formula	case	theory	remark	O 1s XPS binding energy shift (initial-state approximation) referenced to the mean of all O sites in the defect-free film [eV]	initial-state chemical shift of the O 1s XPS binding energy from the same atom's defect-free value [eV]
low-density a-InGaZnO4 model with ρ = 5.24 g·cm⁻³	O atom (bonded to 2 In and 1 Zn; 3.96 Å from the defect) at interstitial H (charge +1; as a hydroxyl; nearest metals Zn at 2.7 Å, Zn at 2.7 Å, Zn at 2.7 Å, Zn at 3.5 Å and In at 3.8 Å)	DFT (r2SCAN)	not checked against measurements; a learned potential made the glass; without the cell's charged background, about 0.2 eV higher per unit of positive charge; with the core hole its sign may differ	-0.63	0.21